## SrGeF6 (Fm-3m), (110) surface plane, 5.9 Å slab
HISS results
calculated bandgap: 8.6 eV

## post-perovskite CaIrO3, (110) surface plane, 12.1 Å slab
DFT (r2SCAN) results
remark: doubtful: it includes the strain energy of another functional's geometry
E_surf: 1.8 J/m^2

## Pt4CoCuAl6 (I4/mmm)
rSCAN results
density of states N(E) averaged over approximately EF ± 0.4 eV: 0.332 states/eV per atom

## Mg4CuGa (C2/c)
SevenNet-0 (machine-learned potential) results
atomic volume: 20 Å^3/atom